DFT results

Q: What does r²SCAN give for Mg6Rh5 (Immm)?
A: The mean Bader charge (Mg) is 1.55 e and the mean Bader charge (Rh) is -1.86 e.

Task: estimate the r²SCAN result for HfIr3B4 (P63/m).
Answer: mean Bader charge (Hf) 1.97 e, mean Bader charge (Ir) -0.69 e and mean Bader charge (B) 0.03 e

Q: What does r²SCAN give for Y2Ru12Si7 (P-6)?
A: The mean Bader charge (Y) is 1.78 e, the mean Bader charge (Ru) is -0.63 e and the mean Bader charge (Si) is 0.57 e.

Q: What does r²SCAN give for RbLaCr2O8 (P4/nnc)?
A: The mean Bader charge (Rb) is 0.90 e, the mean Bader charge (La) is 2.31 e, the mean Bader charge (Cr) is 2.20 e and the mean Bader charge (O) is -0.95 e.

Q: What does r²SCAN give for PbTmCuSe3 (Pnma)?
A: The mean Bader charge (Pb) is 1.07 e, the mean Bader charge (Tm) is 1.88 e, the mean Bader charge (Cu) is 0.30 e and the mean Bader charge (Se) is -1.08 e.

Task: estimate the r2SCAN+rVV10 result for Tl2AgPbBr6 (P21/c).
Answer: mean Bader charge (Tl) 0.71 e, mean Bader charge (Ag) 0.62 e, mean Bader charge (Pb) 1.22 e and mean Bader charge (Br) -0.54 e

Q: What does r2SCAN+rVV10 give for CdGaSbTe (R3m)?
A: The mean Bader charge (Cd) is 0.50 e, the mean Bader charge (Ga) is 0.47 e, the mean Bader charge (Sb) is -0.38 e and the mean Bader charge (Te) is -0.59 e.

Q: What does r²SCAN give for Sc4PSe3 (Cmmm)?
A: The mean Bader charge (Sc) is 1.62 e, the mean Bader charge (P) is -2.06 e and the mean Bader charge (Se) is -1.48 e.

Q: What does r2SCAN+rVV10 give for Tl3PaPu3Se8 (R-3m)?
A: The mean Bader charge (Tl) is 0.58 e, the mean Bader charge (Pa) is 2.09 e, the mean Bader charge (Pu) is 1.71 e and the mean Bader charge (Se) is -1.12 e.

Q: What does r²SCAN give for Mg2Sc3VS8 (R-3m)?
A: The mean Bader charge (Mg) is 1.68 e, the mean Bader charge (Sc) is 1.90 e, the mean Bader charge (V) is 1.60 e and the mean Bader charge (S) is -1.33 e.

Q: What does r²SCAN give for Ni6Zn5Sn (Cmmm)?
A: The mean Bader charge (Ni) is -0.26 e, the mean Bader charge (Zn) is 0.24 e and the mean Bader charge (Sn) is 0.36 e.

Q: What does r²SCAN give for Cu3RhO6 (R3)?
A: The mean Bader charge (Cu) is 1.39 e, the mean Bader charge (Rh) is 1.59 e and the mean Bader charge (O) is -0.96 e.

Task: estimate the r2SCAN+rVV10 result for Cs3AsSe4 (Pnma).
Answer: mean Bader charge (Cs) 0.79 e, mean Bader charge (As) 0.68 e and mean Bader charge (Se) -0.76 e

Q: What does r2SCAN+rVV10 give for AuTe2S (P-1)?
A: The mean Bader charge (Au) is -0.25 e, the mean Bader charge (Te) is 0.41 e and the mean Bader charge (S) is -0.58 e.

Task: estimate the r2SCAN+rVV10 result for Rb6Sn2S7 (P212121).
Answer: mean Bader charge (Rb) 0.82 e, mean Bader charge (Sn) 1.55 e and mean Bader charge (S) -1.14 e

Task: estimate the r²SCAN result for Sr2Ag4AlSn3 (P-4m2).
Answer: mean Bader charge (Sr) 1.41 e, mean Bader charge (Ag) -0.70 e, mean Bader charge (Al) 0.69 e and mean Bader charge (Sn) -0.23 e